{"formula": "YZrN2", "sg": "P4/mmm", "case": "(110) surface, 7.0 Å film", "xc": "WC", "near-Fermi-level density of states (DOS, window half-width ≈ 0.2 eV) [states/eV per atom]": 0.161}
{"formula": "Nb₄InC₂P", "sg": "P6̄m2, no. 187", "case": "(112̄0)-oriented surface, 8.0 Å film", "xc": "r2SCAN+SOC", "near-Fermi-level density of states (DOS, window half-width ≈ 0.2 eV) [states/eV per atom]": 0.603}
{"formula": "Ta₆NbCo₆", "sg": "R3̄m, no. 166", "xc": "PBEsol", "formation energy per atom [eV per atom]": -0.27}
{"formula": "TaAs", "sg": "P6₃/mmc, no. 194", "case": "(112̄0)-oriented surface, 10.0 Å film", "xc": "HSE06", "work function φ [eV]": 4.40}